DFT results

Q: What does HSE06 on r2SCAN geometries give for a metal with a share of the trapped electrons at interstitial H (charge -1; with two electrons trapped on metals) in amorphous InGaZnO_x (In/Ga/Zn molar ratio 2/1/2) (remark: such values missed their lab check, which had only other elements; a learned potential made the glass; most sites may ionize in a larger cell; some sites aren't minima in HSE06; most sites include a lasting rearrangement of the glass; most sites are probably less stable than at charge +1)?
A: The mean magnitude of the ¹¹⁵In quadrupolar coupling constant C_Q over 34 sites where that atom is In is 289 MHz, the ¹¹⁵In quadrupole coupling e²qQ/h (C_Q), smallest magnitude among 34 sites occupied by In is 111 MHz, the maximum magnitude of the ¹¹⁵In quadrupolar coupling constant C_Q over 34 In sites is 452 MHz, the standard deviation (1σ) of the magnitude of the ¹¹⁵In quadrupolar coupling constant C_Q over 34 In sites is 85 MHz, the mean abs(C_Q) of ¹¹⁵In bonded to 3 O (8 sites) is 360 MHz and the mean abs(C_Q) of ¹¹⁵In bonded to 4 O (16 sites) is 265 MHz.

Task: estimate the r2SCAN+rVV10 result for SiHMe3 adsorbed on fluorinated rutile TiO2(110), with 5.2 terminal F and 5.2 bridging F per nm² (coverage 0.87 per nm², reacted: split into SiC2H6F2 (with F2 from the surface, unbound) and CH4 (unbound), 1 Si-H and 1 Si-C bonds opened and 1 C-H bond formed) (remark: not checked against measurements; electrons probably enter the slab's conduction band, so it's sensitive to the cell and method; depends on the slab's thickness; the surface is metastable, as it has a lower form; other products may be lower).
Answer: reactive adsorption energy relative to the gas-phase molecule (negative = exothermic) -3.32 eV

Task: estimate the r2SCAN result for a P_Si-V_Si pair in zinc-blende Si₀.₅Ge₀.₅ (ordered compound, not a random alloy, M_tot(q = -1) = 2 μB, M_tot(q = -2) = 1 μB) (remark: the same atoms are lower as another defect; the spin is unsure; other motions may carry the capture; such barriers missed their lab check, and real ones can be far lower).
Answer: non-radiative hole-capture barrier by Marcus theory, starting from charge state -2 0.52 eV

Task: estimate the rev-vdW-DF2 result for AlCl4 adsorbed on Al/Ru-terminated RuAl(110) (remark: some starts fell apart, so it may be short-lived).
Answer: shortest Cl–Ru bond length between adsorbate and surface 2.53 angstrom, shortest Cl–Al bond length between adsorbate and surface 2.83 angstrom and longest Al-Cl bond length in the adsorbate 2.22 angstrom

Q: What does r2SCAN+rVV10 give for the reaction O-SnMe3* + H2O → O-SnMe2(OH)* + CH4 (co-reactant's ligand exchange; following O-H* + SnMe4 → O-SnMe3* + CH4; the grafted Sn is bonded to one O of the surface) on hydroxylated wurtzite ZnO(0001) with 5.6 bridging OH/nm² (in-plane supercell area 1.08 nm²) (remark: not checked against measurements; the polar slab has an unscreened field)?
A: The adsorption energy prior to reaction, negative for binding is -1.21 eV, the reaction energy after desorption of the gaseous product, relative to the separated reactants is -1.12 eV, the reaction energy from separated reactants to separated products, best site found is -1.25 eV, the reaction energy from separated reactants to adsorbed products, before desorption is -1.28 eV and the E_des (product) is 0.15 eV.

Task: estimate the r2SCAN+rVV10 result for cation–anion codoped Pca2₁ HfO₂ (La on 6.25% of cation sites, H on 3.12% of anion sites) (zero pressure, single Hf₃₀La₂O₆₂H₂ SQS realization, uniform (no nucleation or domain walls) switching via Pbcm with through-plane O displacement past the cations) (remark: not checked against measurements).
Answer: polarisation switching barrier 156.3 meV per formula unit, end-point energy difference of the switching path (final minus initial) at fixed dopant arrangement -0.1 meV per formula unit and half the switched polarization along c 66.4 μC/cm²

Q: What does HSE06 give for unsaturated Si bond on an Si atom bonded to one Ge, one O and one Si near the interface of HfO₂/SiO₂ on Si₀.₅Ge₀.₅(001) with the in-plane lattice constant of Si (0.7 Å into the Si0.5Ge0.5 from interface 1, the upper (001) face of Si0.5Ge0.5 against SiO2, total charge 0, reaction: Si• + NH3 → Si-NH2 + H) (remark: one path at one site in one model; the molecule starts bonded to another atom; the released atom ends up bonded, not free; more than one step, with one saddle converged; not checked against measurements)?
A: The E_a,fwd is 2.89 eV.

Q: What does ωB97X-D3(BJ) give for the pre-reaction complex of the gas-phase protolysis Sc(CH₃O)Br₂ + CH₃OH → Sc(CH₃O)₂Br + HBr (multiplicity = 1)?
A: The r_Sc–Br (bond cleaved in the reaction) is 2.49 angstrom, the Mayer bond index of the Sc-Br bond that the reaction cleaves is 0.91, the r_H–O (bond cleaved in the reaction) is 0.97 angstrom, the Mayer bond index of the H-O bond that the reaction cleaves is 0.93, the r(Sc–O) for the bond made in the reaction is 2.17 angstrom and the Sc–O Mayer BO (bond made in the reaction) is 0.32.

Q: What does PBEsol give for a random distribution of Ta on the W sublattice of wolfram (Im-3m, #229) (c = 6.0/100 per lattice site)?
A: The typical nearest-neighbour Ta–Ta separation is 3.24 angstrom, the typical interatomic distance from tantalum to the closest tungsten atom is 2.73 angstrom and the typical nearest-neighbour W–W separation is 2.71 angstrom.

Q: What does DD-RSH-CAM give for the point defect Pt_Mo in 2H-molybdenum(IV) selenide (remark: a charge may not be stable)?
A: The lowest stable net charge is -2 e.

Task: estimate the r2SCAN+rVV10 result for the reaction Ga-O + H2O → Ga-OH + H-O of one molecule with one Ga-O bond in InGaZnO₄ with an amorphous structure (at one 2.13 Å bond picked for a low transition state, with the attacked Ga bonded to 5 O, and the leaving O to 2 Zn, 1 In and 1 Ga at angles of 93°, 121° and 129° to the bond, in the product) (remark: a learned potential made the glass; other bonds change too; the molecule falls apart with no barrier).
Answer: attacked-Ga Bader charge 1.92 e, atoms-in-molecules (AIM) net charge of the leaving oxygen -1.29 e, net Bader charge on the reacting molecule's O -1.32 e and net Bader charge on the transferring H 0.65 e

Task: estimate the PBEsol result for cleavage through a sheet of interstitial F in the (0001) plane of Co (P63/mmc) (4.78 F per nm² or 1 per 4 primitive cells of the plane, neutral cell, cut between atomic planes 1.98 Å apart).
Answer: traction at a rigid opening displacement of 2.2 Å 2.20 GPa

Task: estimate the r2SCAN with HSE06 band edges result for the point defect Mnᵢ in cubic boron nitride (remark: a lower state may be missing; an unsure finite-size correction).
Answer: no-phonon line energy for electron trapping by the defect in charge state +2 4.71 eV, Franck-Condon shift d_FC for capture of an electron by a center of charge +2 0.76 eV, mean phonon energy of the q → q − 1 electron-capture transition with q = +2 99 meV, classical electron capture barrier for charge state +2 5.08 eV and full width at half maximum of the emission band at 300 K for electron capture at charge +2 0.66 eV

Task: estimate the r2SCAN molecular dynamics result for the recoil ejection of HCl from the surface of hydroxylated monoclinic HfO2(001), with 7.6 bridging OH per nm², then modified (added HCl: 7.6 per nm²) (0.3624 eV recoil of HCl as a whole along the outward surface normal, no covalent bonds to the surface, Cl outermost, 1.06 nm² cell, 0 K, single trajectory).
Answer: magnetic moment summed over the atomic spheres of the HCl at 38.8 fs 0.00 μB, magnetic moment summed over the atomic spheres of the HCl at 83.8 fs 0.00 μB and magnetic moment summed over the atomic spheres of the HCl at 139.3 fs 0.00 μB

Task: estimate the r2SCAN result for an O atom (bonded to 3 In and 1 Zn; 2.90 Å from the defect) at interstitial H (charge +1; as a hydroxyl; nearest metals Ga at 2.5 Å, In at 2.6 Å, In at 2.7 Å, In at 2.8 Å and In at 2.8 Å) in amorphous InGaZnO_x (In/Ga/Zn molar ratio 3/2/1) (remark: not checked against measurements; a learned potential made the glass; without the cell's charged background, about 0.2 eV higher per unit of positive charge; with the core hole its sign may differ).
Answer: O 1s XPS binding energy shift (initial-state approximation) referenced to the mean of all O sites in the defect-free film -0.02 eV and initial-state O 1s core-level binding energy shift relative to the same atom in the defect-free structure 0.14 eV

Q: What does rev-vdW-DF2 on r2SCAN+rVV10 geometries give for the reaction Y-O + HBr → Y-Br + H-O of one molecule with one Y-O bond in Y₂O₃ with an amorphous structure (single 2.2 Å bond chosen for low E_TS, 6 O around the attacked Y and 4 Y around the leaving O, whose other bonds make 92°, 113° and 136° with this one) (remark: the same calculation in r2SCAN+rVV10 missed its lab check on reaction energies; a learned potential made the glass; other bonds change too; the search is unsure in glasses with a metal; the molecule falls apart with no barrier; includes a lasting rearrangement of the glass)?
A: The ΔE_r with respect to the isolated gas molecule and the empty glass host (exothermic if < 0) is -1.08 eV.

Q: What does r2SCAN give for an Al_Si-V_O pair in sinoite (disilicon dinitride oxide) (charge -1, C1 symmetry, local vibrational mode: the highest of 2, mostly of atoms other than the defect's Al, in a phonon gap)?
A: The squared amplitude of the normalised mass-weighted eigenvector on one N atom at a distance of 1.87 Å from the defect Al is 0.23, the squared amplitude of the normalised mass-weighted eigenvector on one N atom at a distance of 1.86 Å from the defect Al is 0.20, the squared amplitude of the normalised mass-weighted eigenvector on one N atom at a distance of 1.85 Å from the defect Al is 0.16, the proportion of the vibrational mode's kinetic energy localised on the aluminum of the defect is 0.03, the fractional contribution of a nearby silicon atom to the kinetic energy of the mode (greater of 2 such contributions) is 0.03 and the fraction of the mode's kinetic energy on a nearby Si atom (smaller contribution of 2 such atoms) is 0.02.

Q: What does rev-vdW-DF2 give for MoO₂Cl₂ on F-terminated TiN(111), with a full F layer occupying the next N layer's sites (undissociated, 1.08 molecules/nm²) (remark: not checked against measurements; partly dissociated, with a bond stretched by over 18%; an idealized termination; at best metastable, as a reacted form is lower in r2SCAN+rVV10; a bond of the surface opens)?
A: The adsorption energy (negative if bound) is -0.13 eV.

Task: estimate the PBEsol result for Br solute at the Σ9(114)[1-10] STGB in bcc Mo (A = 0.84 nm² per solute) (remark: only its sign in r2SCAN was checked against measurements).
Answer: Rice-Wang change in work of separation per solute atom, solute left in its as-cleaved position (negative if embrittling) -3.48 eV

Q: What does r2SCAN+rVV10//rev-vdW-DF2 give for the reaction N2H4* → NH2NH* + H* on Ir(111) precovered with 1.9 acac per nm² (1.61 nm² cell, acac: acetylacetonate) (remark: the same calculation in rev-vdW-DF2 missed its lab check on clean surfaces' barriers; the clean surface's cell may differ in width)?
A: The transition-state destabilization relative to the clean surface, both energies referenced to the gas (positive = less stable) is 0.10 eV.

Q: What does LAK on r2SCAN geometries give for an O atom (bonded to 2 Ga and 1 Zn; 3.10 Å from the defect) at an O vacancy holding one H (charge -1; as H on metal; the missing O was bonded to 1 Ga and 3 Zn; nearest metals Zn at 1.5 Å, Ga at 1.7 Å, Zn at 2.0 Å, Zn at 2.3 Å and Ga at 3.4 Å) in amorphous InGaZnO_x (In/Ga/Zn molar ratio 1/3/6) (remark: such values missed their lab check; a learned potential made the glass; metals trap two of the electrons, and in HSE06 such forms are almost never as stable as charge +1; the sign means little, as η is near 1)?
A: The nuclear quadrupole coupling constant C_Q of ¹⁷O is 4.02 MHz.

Task: estimate the HSE06 result for a vacancy of O in ZrSiO4 (I41/amd) (net spin 1 μB at charge +1 and 0 μB at charge 0) (remark: one charge is never the lowest (negative U); such energies were too low in their lab check).
Answer: classical (Franck-Condon) emission energy for radiative electron capture at charge +1 2.04 eV, vertical defect-to-conduction-band transition energy, initial charge 0 4.81 eV, vertical emission energy for radiative hole capture at charge state 0 1.65 eV and vertical photoionization energy for hole emission from charge state +1 4.42 eV

Task: estimate the DD-PBE0 on HSE06 geometries result for a P_Si-Hᵢ pair in 3C-carborundum (F-43m, #216) (3C polytype, charge +1, spin 1/2, about C3v symmetry, nucleus: Si with 4 C at 1.86 to 1.92 Å, 2.66 Å from the atom with the most spin, mean of 3 alike) (remark: this charge is never the stable one).
Answer: integrated spin magnetization in the atom's Voronoi volume 0.033 electrons

Q: What does r2SCAN give for diamond (Fd-3m) with Ga on 3.12% of the C sites (5.5×10²¹ cm⁻³) (periodic array of neutral dopants, at the undoped r2SCAN lattice) (remark: not checked against measurements)?
A: The calculated band gap change due to dopant-induced lattice strain alone is -0.139 eV.

Task: estimate the ωB97M-V/C-PCM//B3LYP-D4 result for the oxidative attack of HO₂⁻ on the Si–Si bond of the SiF₃–SiH₃ cluster model of Si in water (stepwise oxidative pathway, 1 M etchant, 3 added explicit waters) (remark: this method missed its lab check).
Answer: Gibbs free energy of the first transition state (Si-O bond formation and 2 H transfers) relative to the separated reactants at 25 °C 32.2 kJ/mol, free energy of intermediate 1 (adduct) at 25 °C with respect to the separated reactants -70.5 kJ/mol, G_rel of TS2 (Si–O forming, 3 × H transfer, 25 °C, zero at isolated reactants) -0.2 kJ/mol, ΔG(separated reactants → adduct Int2) at 25 °C -42.9 kJ/mol and Gibbs free energy of the third intermediate (adduct) relative to the separated reactants at 25 °C -62.6 kJ/mol

Q: What does r2SCAN-D4//ωB97X-D3(BJ) (ωB97X-V for some structures) give for the gas-phase addition WOF4 + HF → W(OH)F5 (remark: not checked against measurements)?
A: The 298 K activation enthalpy for the singlet channel measured from the separated-reactant asymptote is 37.5 kJ/mol.

Q: What does r2SCAN+rVV10 give for a shorted capacitor of polar (Pca21) Hf0.5Zr0.5O2 (001) between Ti-ended TiN(111) electrodes (8 cation planes thick, ordered alloy, rock-salt TiN strained to fit the film, abrupt single-domain model, polarization counted from cubic fluorite, with Hf in place of all the outermost cations at its top interface, polarized away from the top interface) (remark: not checked against measurements; the film became distorted at an interface)?
A: The zero-field out-of-plane polarisation of the structure at the film centre, referenced to the cubic fluorite phase is 50.9 μC/cm², the electric displacement field (D) at the film midplane is 49.7 μC/cm², the out-of-plane strain at the film centre with respect to bulk constrained to the same in-plane lattice is 0.2 % and the bulk ⟨Δz⟩ (mean out-of-plane polar cation–anion offset) is 0.29 angstrom.

Q: What does LAK on r2SCAN geometries give for an O atom (bonded to 3 Ga; 2.44 Å from the defect) at an O vacancy holding two H (charge +2; as one H on metal and a hydroxyl; the missing O was bonded to 3 Ga; nearest metals Ga at 1.9 Å, Ga at 1.9 Å, Ga at 3.1 Å, Ga at 3.8 Å and Ga at 3.9 Å) in In-Ga-O in the amorphous phase (In:Ga at. ratio 1:5) (remark: such values missed their lab check; a learned potential made the glass)?
A: The nuclear quadrupole coupling constant C_Q of ¹⁷O is 5.18 MHz.

Task: estimate the HSE06 ΔSCF result for an N atom (bonded to 1 H at 1.02 Å and 2 Si at 1.75 to 1.81 Å; 2.7 Å from the defect's centre; 2.2 Å into the amorphous Si3N4 from the interface at the N face (000-1) of Al0.25Ga0.75N) at an N vacancy (charge -1; 3.7 Å into the amorphous Si3N4 from the interface at the N face (000-1) of Al0.25Ga0.75N) in a stack of Si₃N₄ on polar Al₀.₂₅Ga₀.₇₅N surfaces (remark: atoms' shifts narrowly missed their lab check; one small model of the interface).
Answer: N 1s core-level shift relative to the same atom in the defect-free structure -0.29 eV

Q: What does HSE06 on r2SCAN geometries give for an O atom (bonded to 2 In and 2 Zn; 3.16 Å from the defect) at an O vacancy (charge +2; the missing O was bonded to 4 In; nearest metals In at 1.7 Å, In at 2.5 Å, In at 2.7 Å, In at 2.7 Å and Zn at 3.5 Å) in In-Zn-O in the amorphous phase (In:Zn at. ratio 1:1) (remark: such values missed their lab check; a learned potential made the glass; the structure isn't a minimum in HSE06)?
A: The nuclear quadrupole coupling constant C_Q of ¹⁷O is 2.92 MHz.

Task: estimate the TASK result for an O vacancy close to the SiO₂/Si₀.₅Ge₀.₅(001) interface, with unstrained Si₀.₅Ge₀.₅ (within a-SiO₂, 3.1 Å beyond interface 1, first shell of 2 Si) (remark: one site in one model; one charge is only metastable; the same calculation in HSE06 missed its lab check).
Answer: +1/0 CTL relative to the Si₀.₅Ge₀.₅ VBM -2.84 eV

Q: What does r2SCAN+rVV10 give for a shorted capacitor of tetragonal (P4mm) PbZr0.5Ti0.5O3 (001) between Al(001) electrodes (16 cation planes thick, ending in (Zr,Ti)O2 below and PbO above, ordered alloy, fcc Al strained to fit the film, abrupt single-domain model, polarized away from the top interface, planes counted from the interface that the polarization points away from) (remark: not checked against measurements)?
A: The layer-averaged cation Bader charge (cation layer 13) is 1.40 e, the layer-averaged cation Bader charge (cation layer 14) is 2.46 e, the layer-averaged cation Bader charge (cation layer 15) is 1.40 e and the layer-averaged cation Bader charge (cation layer 16) is 2.21 e.